Calculated properties

* CrRuTe3 (Pmn21): PET-OMat, harmonic, on a structure that the potential relaxed and DFT didn't lowest zone-center optical phonon frequency (MLIP, imaginary shown as negative) 12 1/cm, ω$_{max}$(Γ) (MLIP, no LO-TO splitting) 221 1/cm, minimum phonon frequency over cell-doubling q-points with a machine-learned interatomic potential (negative values denote imaginary frequencies) 5 1/cm, largest imaginary phonon frequency from a machine-learning potential (given as negative, 0 if none) 0 1/cm, phonon ω$_{max}$ (MLIP) 226 1/cm, mean phonon frequency ⟨ω⟩ (MLIP) 140 1/cm
* VTlH (P4/nmm): PET-OMat, harmonic, on a structure that the potential relaxed and DFT didn't lowest zone-center optical phonon frequency (MLIP, imaginary shown as negative) -9 1/cm, ω$_{max}$(Γ) (MLIP, no LO-TO splitting) 1589 1/cm, minimum phonon frequency over cell-doubling q-points with a machine-learned interatomic potential (negative values denote imaginary frequencies) -9 1/cm, largest imaginary phonon frequency from a machine-learning potential (given as negative, 0 if none) -9 1/cm, phonon ω$_{max}$ (MLIP) 1589 1/cm
* PtCu$_{2}$P$_{2}$ (Pca2$_{1}$): PET-MAD, harmonic, on a structure that the potential relaxed and DFT didn't lowest zone-center optical phonon frequency (MLIP, imaginary shown as negative) -26 1/cm, ω$_{max}$(Γ) (MLIP, no LO-TO splitting) 462 1/cm, minimum phonon frequency over cell-doubling q-points with a machine-learned interatomic potential (negative values denote imaginary frequencies) -26 1/cm, largest imaginary phonon frequency from a machine-learning potential (given as negative, 0 if none) -26 1/cm, phonon ω$_{max}$ (MLIP) 467 1/cm
* Ca$_{2}$OSe (P4/nmm): PET-MAD, harmonic, on a structure that the potential relaxed and DFT didn't lowest zone-center optical phonon frequency (MLIP, imaginary shown as negative) 74 1/cm, ω$_{max}$(Γ) (MLIP, no LO-TO splitting) 454 1/cm, minimum phonon frequency over cell-doubling q-points with a machine-learned interatomic potential (negative values denote imaginary frequencies) 16 1/cm, largest imaginary phonon frequency from a machine-learning potential (given as negative, 0 if none) -45 1/cm, phonon ω$_{max}$ (MLIP) 544 1/cm
* MoAgSi$_{2}$ (P4/nmm): PET-MAD, harmonic, on a structure that the potential relaxed and DFT didn't lowest zone-center optical phonon frequency (MLIP, imaginary shown as negative) 9 1/cm, ω$_{max}$(Γ) (MLIP, no LO-TO splitting) 437 1/cm, minimum phonon frequency over cell-doubling q-points with a machine-learned interatomic potential (negative values denote imaginary frequencies) -24 1/cm, largest imaginary phonon frequency from a machine-learning potential (given as negative, 0 if none) -24 1/cm, phonon ω$_{max}$ (MLIP) 444 1/cm
* PtAu$_{2}$ZrO$_{5}$ (Pmn2$_{1}$): PET-OMat, harmonic, on a structure that the potential relaxed and DFT didn't lowest zone-center optical phonon frequency (MLIP, imaginary shown as negative) 2 1/cm, ω$_{max}$(Γ) (MLIP, no LO-TO splitting) 763 1/cm, minimum phonon frequency over cell-doubling q-points with a machine-learned interatomic potential (negative values denote imaginary frequencies) 1 1/cm, largest imaginary phonon frequency from a machine-learning potential (given as negative, 0 if none) 0 1/cm, phonon ω$_{max}$ (MLIP) 781 1/cm, mean phonon frequency ⟨ω⟩ (MLIP) 312 1/cm
* SnTaO4 (C2/c): PET-MAD, harmonic, on a structure that the potential relaxed and DFT didn't lowest zone-center optical phonon frequency (MLIP, imaginary shown as negative) 56 1/cm, ω$_{max}$(Γ) (MLIP, no LO-TO splitting) 883 1/cm, minimum phonon frequency over cell-doubling q-points with a machine-learned interatomic potential (negative values denote imaginary frequencies) 32 1/cm, largest imaginary phonon frequency from a machine-learning potential (given as negative, 0 if none) 0 1/cm, phonon ω$_{max}$ (MLIP) 902 1/cm, mean phonon frequency ⟨ω⟩ (MLIP) 346 1/cm
* ZrNbAl (P63/mmc): PET-MAD, harmonic, on a structure that the potential relaxed and DFT didn't lowest zone-center optical phonon frequency (MLIP, imaginary shown as negative) 88 1/cm, ω$_{max}$(Γ) (MLIP, no LO-TO splitting) 357 1/cm, minimum phonon frequency over cell-doubling q-points with a machine-learned interatomic potential (negative values denote imaginary frequencies) 73 1/cm, largest imaginary phonon frequency from a machine-learning potential (given as negative, 0 if none) 0 1/cm, phonon ω$_{max}$ (MLIP) 357 1/cm, mean phonon frequency ⟨ω⟩ (MLIP) 202 1/cm
* VMoF$_{8}$ (P2$_{1}$/c): PET-OMat, harmonic, on a structure that the potential relaxed and DFT didn't lowest zone-center optical phonon frequency (MLIP, imaginary shown as negative) 11 1/cm, ω$_{max}$(Γ) (MLIP, no LO-TO splitting) 688 1/cm, minimum phonon frequency over cell-doubling q-points with a machine-learned interatomic potential (negative values denote imaginary frequencies) 7 1/cm, largest imaginary phonon frequency from a machine-learning potential (given as negative, 0 if none) 0 1/cm, phonon ω$_{max}$ (MLIP) 715 1/cm, mean phonon frequency ⟨ω⟩ (MLIP) 282 1/cm
* Hg$_{2}$Te (P3m1): PET-MAD, harmonic, on a structure that the potential relaxed and DFT didn't lowest zone-center optical phonon frequency (MLIP, imaginary shown as negative) 2 1/cm, ω$_{max}$(Γ) (MLIP, no LO-TO splitting) 134 1/cm, minimum phonon frequency over cell-doubling q-points with a machine-learned interatomic potential (negative values denote imaginary frequencies) 1 1/cm, phonon ω$_{max}$ (MLIP) 147 1/cm
* ZrVGe$_{2}$ (Pbam): PET-OMat, harmonic, on a structure that the potential relaxed and DFT didn't lowest zone-center optical phonon frequency (MLIP, imaginary shown as negative) 58 1/cm, ω$_{max}$(Γ) (MLIP, no LO-TO splitting) 317 1/cm, minimum phonon frequency over cell-doubling q-points with a machine-learned interatomic potential (negative values denote imaginary frequencies) 51 1/cm, largest imaginary phonon frequency from a machine-learning potential (given as negative, 0 if none) 0 1/cm, phonon ω$_{max}$ (MLIP) 320 1/cm, mean phonon frequency ⟨ω⟩ (MLIP) 183 1/cm
* Ag5AlS4 (I-4): PET-MAD, harmonic, on a structure that the potential relaxed and DFT didn't lowest zone-center optical phonon frequency (MLIP, imaginary shown as negative) 51 1/cm, ω$_{max}$(Γ) (MLIP, no LO-TO splitting) 426 1/cm, minimum phonon frequency over cell-doubling q-points with a machine-learned interatomic potential (negative values denote imaginary frequencies) 25 1/cm, largest imaginary phonon frequency from a machine-learning potential (given as negative, 0 if none) 0 1/cm, phonon ω$_{max}$ (MLIP) 443 1/cm, mean phonon frequency ⟨ω⟩ (MLIP) 165 1/cm
* CaMo$_{4}$Au$_{2}$ (Cmmm): PET-MAD, harmonic, on a structure that the potential relaxed and DFT didn't lowest zone-center optical phonon frequency (MLIP, imaginary shown as negative) 6 1/cm, ω$_{max}$(Γ) (MLIP, no LO-TO splitting) 234 1/cm, minimum phonon frequency over cell-doubling q-points with a machine-learned interatomic potential (negative values denote imaginary frequencies) -48 1/cm, largest imaginary phonon frequency from a machine-learning potential (given as negative, 0 if none) -48 1/cm, phonon ω$_{max}$ (MLIP) 275 1/cm
* Mn$_{2}$Au$_{2}$Te (P4/nmm): PET-OMat, harmonic, on a structure that the potential relaxed and DFT didn't lowest zone-center optical phonon frequency (MLIP, imaginary shown as negative) -7 1/cm, ω$_{max}$(Γ) (MLIP, no LO-TO splitting) 204 1/cm, minimum phonon frequency over cell-doubling q-points with a machine-learned interatomic potential (negative values denote imaginary frequencies) -7 1/cm, phonon ω$_{max}$ (MLIP) 212 1/cm
* BiSi$_{2}$O$_{4}$ (C2): PET-OMat, harmonic, on a structure that the potential relaxed and DFT didn't lowest zone-center optical phonon frequency (MLIP, imaginary shown as negative) -3 1/cm, ω$_{max}$(Γ) (MLIP, no LO-TO splitting) 1200 1/cm, minimum phonon frequency over cell-doubling q-points with a machine-learned interatomic potential (negative values denote imaginary frequencies) -2 1/cm, phonon ω$_{max}$ (MLIP) 1200 1/cm
* W2Te3 (Cm): PET-MAD, harmonic, on a structure that the potential relaxed and DFT didn't lowest zone-center optical phonon frequency (MLIP, imaginary shown as negative) 1 1/cm, ω$_{max}$(Γ) (MLIP, no LO-TO splitting) 234 1/cm, minimum phonon frequency over cell-doubling q-points with a machine-learned interatomic potential (negative values denote imaginary frequencies) 0 1/cm, largest imaginary phonon frequency from a machine-learning potential (given as negative, 0 if none) 0 1/cm, phonon ω$_{max}$ (MLIP) 234 1/cm, mean phonon frequency ⟨ω⟩ (MLIP) 124 1/cm
* Ca$_{2}$La$_{2}$O$_{5}$ (P$\bar{3}$): PET-MAD, harmonic, on a structure that the potential relaxed and DFT didn't lowest zone-center optical phonon frequency (MLIP, imaginary shown as negative) 20 1/cm, ω$_{max}$(Γ) (MLIP, no LO-TO splitting) 565 1/cm, minimum phonon frequency over cell-doubling q-points with a machine-learned interatomic potential (negative values denote imaginary frequencies) 12 1/cm, largest imaginary phonon frequency from a machine-learning potential (given as negative, 0 if none) 0 1/cm, phonon ω$_{max}$ (MLIP) 568 1/cm, mean phonon frequency ⟨ω⟩ (MLIP) 263 1/cm
* TaBF8 (P21): PET-MAD, harmonic, on a structure that the potential relaxed and DFT didn't lowest zone-center optical phonon frequency (MLIP, imaginary shown as negative) 36 1/cm, ω$_{max}$(Γ) (MLIP, no LO-TO splitting) 1428 1/cm, minimum phonon frequency over cell-doubling q-points with a machine-learned interatomic potential (negative values denote imaginary frequencies) 13 1/cm, phonon ω$_{max}$ (MLIP) 1460 1/cm
* Ta$_{2}$MoC$_{2}$ (P4/nmm): PET-MAD, harmonic, on a structure that the potential relaxed and DFT didn't lowest zone-center optical phonon frequency (MLIP, imaginary shown as negative) 68 1/cm, ω$_{max}$(Γ) (MLIP, no LO-TO splitting) 688 1/cm, minimum phonon frequency over cell-doubling q-points with a machine-learned interatomic potential (negative values denote imaginary frequencies) 35 1/cm, largest imaginary phonon frequency from a machine-learning potential (given as negative, 0 if none) 0 1/cm, phonon ω$_{max}$ (MLIP) 693 1/cm, mean phonon frequency ⟨ω⟩ (MLIP) 315 1/cm
* SnTeO$_{4}$ (C2): PET-MAD, harmonic, on a structure that the potential relaxed and DFT didn't lowest zone-center optical phonon frequency (MLIP, imaginary shown as negative) 18 1/cm, ω$_{max}$(Γ) (MLIP, no LO-TO splitting) 794 1/cm, minimum phonon frequency over cell-doubling q-points with a machine-learned interatomic potential (negative values denote imaginary frequencies) 7 1/cm, largest imaginary phonon frequency from a machine-learning potential (given as negative, 0 if none) 0 1/cm, phonon ω$_{max}$ (MLIP) 812 1/cm, mean phonon frequency ⟨ω⟩ (MLIP) 349 1/cm
* In$_{4}$WO$_{5}$ (P2$_{1}$/c): PET-MAD, harmonic, on a structure that the potential relaxed and DFT didn't lowest zone-center optical phonon frequency (MLIP, imaginary shown as negative) 8 1/cm, ω$_{max}$(Γ) (MLIP, no LO-TO splitting) 907 1/cm, minimum phonon frequency over cell-doubling q-points with a machine-learned interatomic potential (negative values denote imaginary frequencies) -8 1/cm, largest imaginary phonon frequency from a machine-learning potential (given as negative, 0 if none) -8 1/cm, phonon ω$_{max}$ (MLIP) 907 1/cm
* PdTiS$_{2}$ (C2/m): PET-OMat, harmonic, on a structure that the potential relaxed and DFT didn't lowest zone-center optical phonon frequency (MLIP, imaginary shown as negative) 8 1/cm, ω$_{max}$(Γ) (MLIP, no LO-TO splitting) 407 1/cm, minimum phonon frequency over cell-doubling q-points with a machine-learned interatomic potential (negative values denote imaginary frequencies) 4 1/cm, largest imaginary phonon frequency from a machine-learning potential (given as negative, 0 if none) 0 1/cm, phonon ω$_{max}$ (MLIP) 407 1/cm, mean phonon frequency ⟨ω⟩ (MLIP) 195 1/cm
* MgCoC (P3m1): PET-OMat, harmonic, on a structure that the potential relaxed and DFT didn't lowest zone-center optical phonon frequency (MLIP, imaginary shown as negative) -22 1/cm, ω$_{max}$(Γ) (MLIP, no LO-TO splitting) 1581 1/cm, minimum phonon frequency over cell-doubling q-points with a machine-learned interatomic potential (negative values denote imaginary frequencies) -22 1/cm, phonon ω$_{max}$ (MLIP) 1614 1/cm
* Ir$_{4}$Ge$_{3}$ (P2$_{1}$/m): PET-MAD, harmonic, on a structure that the potential relaxed and DFT didn't lowest zone-center optical phonon frequency (MLIP, imaginary shown as negative) 13 1/cm, ω$_{max}$(Γ) (MLIP, no LO-TO splitting) 286 1/cm, minimum phonon frequency over cell-doubling q-points with a machine-learned interatomic potential (negative values denote imaginary frequencies) 7 1/cm, largest imaginary phonon frequency from a machine-learning potential (given as negative, 0 if none) 0 1/cm, phonon ω$_{max}$ (MLIP) 286 1/cm, mean phonon frequency ⟨ω⟩ (MLIP) 147 1/cm
* Ti$_{3}$Nb$_{2}$Sb (P$\bar{3}$c1): PET-OMat, harmonic, on a structure that the potential relaxed and DFT didn't lowest zone-center optical phonon frequency (MLIP, imaginary shown as negative) 81 1/cm, ω$_{max}$(Γ) (MLIP, no LO-TO splitting) 286 1/cm, minimum phonon frequency over cell-doubling q-points with a machine-learned interatomic potential (negative values denote imaginary frequencies) 48 1/cm, largest imaginary phonon frequency from a machine-learning potential (given as negative, 0 if none) 0 1/cm, phonon ω$_{max}$ (MLIP) 286 1/cm, mean phonon frequency ⟨ω⟩ (MLIP) 157 1/cm
* YNiCoO$_{4}$ (P2$_{1}$/m): PET-OMat, harmonic, on a structure that the potential relaxed and DFT didn't lowest zone-center optical phonon frequency (MLIP, imaginary shown as negative) 19 1/cm, ω$_{max}$(Γ) (MLIP, no LO-TO splitting) 639 1/cm, minimum phonon frequency over cell-doubling q-points with a machine-learned interatomic potential (negative values denote imaginary frequencies) 10 1/cm, largest imaginary phonon frequency from a machine-learning potential (given as negative, 0 if none) 0 1/cm, phonon ω$_{max}$ (MLIP) 646 1/cm, mean phonon frequency ⟨ω⟩ (MLIP) 348 1/cm
* CuAuSe (Pnma): PET-MAD, harmonic, on a structure that the potential relaxed and DFT didn't lowest zone-center optical phonon frequency (MLIP, imaginary shown as negative) 24 1/cm, ω$_{max}$(Γ) (MLIP, no LO-TO splitting) 268 1/cm, minimum phonon frequency over cell-doubling q-points with a machine-learned interatomic potential (negative values denote imaginary frequencies) 21 1/cm, largest imaginary phonon frequency from a machine-learning potential (given as negative, 0 if none) 0 1/cm, phonon ω$_{max}$ (MLIP) 272 1/cm, mean phonon frequency ⟨ω⟩ (MLIP) 125 1/cm
* Sn$_{2}$NbTe$_{6}$ (Pcc2): PET-MAD, harmonic, on a structure that the potential relaxed and DFT didn't lowest zone-center optical phonon frequency (MLIP, imaginary shown as negative) -2 1/cm, ω$_{max}$(Γ) (MLIP, no LO-TO splitting) 215 1/cm, minimum phonon frequency over cell-doubling q-points with a machine-learned interatomic potential (negative values denote imaginary frequencies) -2 1/cm, phonon ω$_{max}$ (MLIP) 216 1/cm
* Sr$_{3}$ZrSe$_{5}$ (C2/m): PET-MAD, harmonic, on a structure that the potential relaxed and DFT didn't lowest zone-center optical phonon frequency (MLIP, imaginary shown as negative) 22 1/cm, ω$_{max}$(Γ) (MLIP, no LO-TO splitting) 217 1/cm, minimum phonon frequency over cell-doubling q-points with a machine-learned interatomic potential (negative values denote imaginary frequencies) 11 1/cm, largest imaginary phonon frequency from a machine-learning potential (given as negative, 0 if none) 0 1/cm, phonon ω$_{max}$ (MLIP) 220 1/cm, mean phonon frequency ⟨ω⟩ (MLIP) 125 1/cm
* BaMn$_{3}$S$_{4}$ (P3$_{1}$21): PET-OMat, harmonic, on a structure that the potential relaxed and DFT didn't lowest zone-center optical phonon frequency (MLIP, imaginary shown as negative) 32 1/cm, ω$_{max}$(Γ) (MLIP, no LO-TO splitting) 320 1/cm, minimum phonon frequency over cell-doubling q-points with a machine-learned interatomic potential (negative values denote imaginary frequencies) 19 1/cm, largest imaginary phonon frequency from a machine-learning potential (given as negative, 0 if none) 0 1/cm, phonon ω$_{max}$ (MLIP) 323 1/cm, mean phonon frequency ⟨ω⟩ (MLIP) 168 1/cm
* NiAu2ZrO4 (Pm): PET-OMat, harmonic, on a structure that the potential relaxed and DFT didn't lowest zone-center optical phonon frequency (MLIP, imaginary shown as negative) 9 1/cm, ω$_{max}$(Γ) (MLIP, no LO-TO splitting) 745 1/cm, minimum phonon frequency over cell-doubling q-points with a machine-learned interatomic potential (negative values denote imaginary frequencies) 4 1/cm, largest imaginary phonon frequency from a machine-learning potential (given as negative, 0 if none) 0 1/cm, phonon ω$_{max}$ (MLIP) 769 1/cm, mean phonon frequency ⟨ω⟩ (MLIP) 285 1/cm
* Gd$_{2}$NbO$_{5}$ (C2/m): PET-OMat, harmonic, on a structure that the potential relaxed and DFT didn't lowest zone-center optical phonon frequency (MLIP, imaginary shown as negative) 100 1/cm, ω$_{max}$(Γ) (MLIP, no LO-TO splitting) 688 1/cm, minimum phonon frequency over cell-doubling q-points with a machine-learned interatomic potential (negative values denote imaginary frequencies) 50 1/cm, largest imaginary phonon frequency from a machine-learning potential (given as negative, 0 if none) 0 1/cm, phonon ω$_{max}$ (MLIP) 688 1/cm, mean phonon frequency ⟨ω⟩ (MLIP) 305 1/cm